Calculated properties

slab of Si(100)-(2×1) with each dimer atom capped by one Cl and 1.7 caps per nm² subsequently exchanged for F, recoil ejection of F from the surface, F atom 0.44 Å below the topmost atom, with 1 F-Si bond to the surface, recoil along the outward surface normal, 1.18 nm² cell, 0 K; HSE06 on r²SCAN geometries (remark: the same calculation in r2SCAN missed its lab check on differences between elements' cohesive energies); energy cost of removing a neutral fluorine atom with all atomic positions fixed 5.64 eV